Simulation summary

- Mg<sub>3</sub>SnTe<sub>4</sub> [P4/mmm, tetragonal]: PET-OMat-S (machine-learned potential) volume 28.4 Å³ per atom
- In<sub>2</sub>H<sub>2</sub>IBr<sub>3</sub> [P3m1, trigonal]: rVV10 volume 23.0 Å³ per atom